Calculated properties

With PBE, we obtain for the (100) surface of MnFeGaBi [Pmn21] (6.2 Å film) a work function φ of 4.2 eV. With PBEsol, we obtain for the (110) surface plane of orthorhombic PtCuAl4 [Cmme, orthorhombic] (thickness t = 4.4 Å) a work function φ of 4.5 eV.